Simulation summary

SiO$_2$(101) (α-cristobalite, 4.9 single silanols/nm²), band of the Si-O stretch of OH bonded to Si (mixed with the bend of OH bonded to Si; motion of the slab's own bonds; 4 modes per cell) at the reacting site before the step O-H* + Ru(EtCp)(dmpd) → O-Ru(EtCp)* + Hdmpd (dmpd = 2,4-dimethylpentadienyl), cell area 1.6 nm² / DFT-PBEsol (remark: not checked against measurements; rough, from few k-points) / total in-plane IR intensity per cell (both components added) 610 km/mol
amorphous InGaZnO$_4$ generated with a cooling rate of 270 K/ps, O atom (bonded to 4 In at 2.07 to 2.28 Å), no defects, quench #7 / LAK on r²SCAN geometries (remark: such values missed their lab check; a learned potential made the glass) / C_Q(¹⁷O) 2.58 MHz
silicon, Os at an interstitial site, charge 0, spin 1, about Td symmetry, nucleus: Si with 4 Si at 2.35 to 2.36 Å, 8.17 Å from the atom with the most spin, mean of 12 alike / r²SCAN on HSE06 geometries / Voronoi spin population of the atom 0.004 electrons
zinc- and hafnium-codoped wurtzite AlN, with 8.33% and 8.33% of cation sites occupied, respectively, (0001) film, biaxial strain ε = +3%, one quasi-random cation arrangement in an Al$_{40}$Zn$_4$Hf$_4$N$_{48}$ cell / r²SCAN+rVV10 / average Born effective charge of N perpendicular to the c axis -2.60 e / mean BEC of N along c -2.86 e
NH$_2$/NH-terminated amorphous Si$_3$N$_4$ (4.3 NH$_2$/nm², 4.3 NH/nm²), reaction N-H* + Ru(cymene)(chd) → N-Ru(cymene)(chd·H)* (Ru(cymene)(chd) = (1,3-cyclohexadiene)(p-cymene)ruthenium) at a full inhibitor layer of acetic acid (bound by AcOH + NH2* → C2H3O2* + NH3; 4.3 per nm²), less one molecule per cell,, 1.16 nm² supercell / optB88-vdW//r²SCAN+rVV10 (remark: not checked against measurements; a spectator ligand has slipped on or left its metal; an unconfirmed saddle; its edge-sharing tetrahedra may be unusually reactive; one patch of a glass that a learned potential made; the slab has a lower form) / transition-state energy relative to the separated reactants 0.86 eV / activation barrier from the adsorbed state 2.18 eV / ΔE$_{TS}$ = E$_{TS}$(with inhibitor) − E$_{TS}$(without inhibitor), best site on each surface 0.57 eV
4H-SiC (P63mc), Hf on C's site, on the 2b site with 4 Si neighbours at a mean 1.88 Å / r²SCAN with HSE06 band edges (remark: spin-orbit coupling matters here, and is left out; less sure for a partly filled d or f shell; the host's gap may be too narrow) / (1+/2+) defect level above the top of the valence band 2.00 eV / (1+/2+) defect level below the bottom of the conduction band 1.14 eV / (0/1+) defect level above the top of the valence band 2.38 eV / (0/1+) defect level below the bottom of the conduction band 0.76 eV / (1-/0) defect level above the top of the valence band 3.01 eV / (1-/0) defect level below the bottom of the conduction band 0.13 eV
adsorbate-free Mo(110), C atom (in CH3; bonded to 3 H, and to 3 Mo of the surface; one of 3 alike) of the adsorbed product of the step AlMe* → Al* + Me* (earlier: AlMe3 monomer dissociates at its bond to Me, then the fragment gives Me to the face), surface coverage 0.89 nm⁻² / PBEsol ΔSCF on r²SCAN+rVV10 geometries (remark: its lab check passed, but had no case like this; the product may have lower forms) / C 1s core-level binding energy relative to E$_F$ (calibrated against one experimental peak) 284.35 eV
bare a-Al$_2$O$_3$ slab, reaction AlCl3(PMe3)* + PMe3(g) → AlCl3(PMe3)2* at a top Al atom (originally bonded to 3 O), 1.11 nm² surface cell / RPBE//r²SCAN+rVV10 (remark: not checked against measurements; a state may be metastable; one patch of a glass that a learned potential made) / ΔE of ligand uptake 1.02 eV
the gas-phase dissociative electron attachment e⁻ + Rh(acac)(CO) → Rh(CO) + acac⁻, acac: acetylacetonato / r²SCAN-D4//ωB97X-D3(BJ) (remark: not checked against measurements) / minimum energy thermochemically required for the reaction at 0 K 0.98 eV
gaseous SiCl2(CO), name: carbonyldichlorosilicon / ωB97X-D3(BJ) / centre-to-ligand Si–Cl distance 2.089 Å / Si–C distance 2.716 Å / C–Si–Cl valence angle 87 degrees / angle Cl-Si-Cl 100 degrees
monoclinic ordered Sc$_{0.125}$Al$_{0.875}$N (No. 8), Sn substitutional on Sc, chemically ordered alloy / DFT-HSE06 / nearest-neighbour Sn–N distance, charge state +1 2.02 Å / Sn displacement from the ideal lattice site, charge state +1 0.04 Å / nearest-neighbour Sn–N distance, charge state -1 2.11 Å / Sn displacement from the ideal lattice site, charge state -1 0.14 Å
wurtzite cadmium sulfide, Co at an interstitial site, optimal growth conditions for doping, Co at 0 eV on a chemical-potential scale where the pure element is 0 / r²SCAN+rVV10 with HSE06 band edges (remark: a lower state may be missing; not checked against measurements) / defect formation energy ΔH$_D$,q (q = +2, E$_F$ = E$_V$) -0.68 eV / defect formation energy ΔH$_D$,q (q = +1, E$_F$ = E$_V$) 0.16 eV / formation energy with the Fermi level at midgap 1.27 eV
rhombohedral lithium tantalate (No. 161), structure type LiNbO$_3$, uniaxial strain ⊥ (0001), laterally clamped / RPBE (remark: past the first instability in r2SCAN) / true stress at 12% tensile strain 19.2 GPa / true stress at 15% tensile strain 21.5 GPa / true stress at 18% tensile strain 22.4 GPa / true stress at 21% tensile strain 22.9 GPa / true stress at 24% tensile strain 22.8 GPa / true stress at 27% tensile strain 22.3 GPa
B-niobium pentoxide (No. 15), Cl substitutional on O, site 8f (2 × Nb, mean bond length 1.94 Å) / DFT-HSE06 / nearest-neighbour Cl–Nb distance, charge state +1 2.37 Å / Cl displacement from the ideal lattice site, charge state +1 0.53 Å / nearest-neighbour Cl–Nb distance, charge state 0 2.35 Å / Cl displacement from the ideal lattice site, charge state 0 0.61 Å
a-TiO$_2$ with a surface OH coverage of 4.1 per nm², inhibitor layer of ethanol (bound by EtOH + OH* → C2H5O* + H2O), 1.46 nm² supercell / rev-vdW-DF2//r²SCAN+rVV10 (remark: r2SCAN+rVV10 missed its lab check on layers' densities and losses; one patch of a glass that a learned potential made; sensitive to the site) / stepwise reaction energy per added molecule for a coverage increase from 0 to 0.7 molecules/nm² -0.41 eV / stepwise reaction energy per added molecule for a coverage increase from 0.7 to 1.4 molecules/nm² -0.32 eV / stepwise reaction energy per added molecule for a coverage increase from 1.4 to 2 molecules/nm² -0.22 eV / stepwise reaction energy per added molecule for a coverage increase from 2 to 2.7 molecules/nm² -0.02 eV / stepwise reaction energy per added molecule for a coverage increase from 2.7 to 3.4 molecules/nm² -0.03 eV / stepwise reaction energy per added molecule for a coverage increase from 3.4 to 4.1 molecules/nm² 0.12 eV
reaction Ru(cymene)(tmm)* + O* → Ru(cyclo[C(C(CH3)2)CHCHC(CH3)CHCH])(tmm)* + OH* on Ru(0001), cymene: p-cymene, tmm: trimethylenemethane / harmonic transition-state theory on RPBE//rev-vdW-DF2 (remark: only an estimate, as no saddle converged) / log10 of the forward rate constant in s⁻¹ at 200 °C, per site at unit coverages -2.7 / log10 of the forward rate constant in s⁻¹ at 300 °C, per site at unit coverages 0.0 / log10 of the forward rate constant in s⁻¹ at 400 °C, per site at unit coverages 1.9 / lg(k$_{rev}$/s⁻¹) at 300 °C, site-normalised, unit coverages -14.2
gaseous ReCl5⁺, doublet, cation of: rhenium pentachloride / ωB97X-D3(BJ) / vibrational zero-point energy 0.206 eV / lowest harmonic wavenumber ν̃_min 17 cm^-1 / ω$_{max}$ (harmonic) 510 cm^-1
the reaction Ta(NH3)Cl* → Ta(NH2)Cl* + H* on N-terminated ε-TaN(10-11) / rev-vdW-DF2 / N-H bond length in the transition state (breaking bond) 1.28 Å / magnitude of the TS imaginary frequency with the slab atoms held fixed 1291 cm^-1 / net Bader charge of the adsorbate at the transition state 0.81 e / zero-point energy contribution to the forward activation barrier -0.14 eV
a free-standing (001) film of 8 cation layers cut from antipolar orthorhombic (Pbca) Hf0.5Zr0.5O2, indexed on a 10.0 × 5.2 × 5.1 Å cell, Hf and Zr in alternate planes, bare / one-shot HSE06 on r²SCAN+rVV10 orbitals and geometries (remark: this method missed its lab check; the k-mesh can miss a band edge) / depth of the bulk valence band maximum below the average of the two surface vacuum levels 8.08 eV
interstitial O in amorphous In-Ga-Zn oxide (In:Ga:Zn = 3:2:1), mean over sites / HSE06 (relaxed in HSE06) (remark: a learned potential made the glass; not checked against measurements, and a related check on crystals missed; the RPA puts such levels lower in energy) / (2-/0) defect level below the bottom of the conduction band 0.84 eV
the reaction Ir(acac)3* → Ir(acac)2* + acac* on Ir(111) precovered with 1.9 acac per nm², 1.61 nm² cell, acac: acetylacetonate / rev-vdW-DF2 (remark: this method missed its lab check on clean surfaces' barriers; the barrier may be too high, as the path starts above the reactants' lowest state; DFT didn't follow the whole path) / barrier height from the adsorbed reactant to the transition state 2.05 eV / transition-state energy relative to the gas-phase reactant 1.00 eV
deposition of TiSi$_2$(s) from TiBr$_4$(g) and 6 SiHCl$_3$(g), releasing 4 SiCl$_4$(g), 4 HBr(g) and 2 HCl(g) / optB88-vdW//rev-vdW-DF2 (remark: this method missed its lab check, putting depositions too far uphill) / electronic energy change of the reaction, ΔE 5.41 eV / free energy change of the reaction at 200 °C, 1 bar of each gas 3.84 eV / free energy change of the reaction at 300 °C, 1 bar of each gas 3.55 eV / free energy change of the reaction at 400 °C, 1 bar of each gas 3.25 eV
gaseous Ni(C8H16N3S2)2 (C8H16N3S2 has SMILES CCN(CC)C([S-])=NC(=S)N(C)C), from the crystal with space group P21/c, 2 formula units per primitive cell / rev-vdW-DF2 / dipole moment magnitude 0.00 D / Ni-S bond length (avg.) 2.158 Å
amorphous Ga-Zn oxide (Ga:Zn = 1:5), Zn atom (bonded to 4 O at 1.88 to 2.12 Å), defect-free, quenched sample 2 / r²SCAN with semicore states (remark: such values missed their lab check; a learned potential made the glass; the sign means little, as η is near 1) / ⁶⁷Zn NQCC (C_Q) -33.0 MHz